[PBE] Mg2SSe (#160): average volume per atom = 24.9 Å^3/atom